Simulation summary

PBEsol run on Al (Fm-3m, No. 225), Sn randomly substituted for Al, 12.0 per 100 lattice sites finished: typical spacing from one tin atom to the closest other tin atom = 3.13 Å, typical dNN(Sn→Al) = 2.91 Å, typical spacing from one aluminum atom to the closest other aluminum atom = 2.79 Å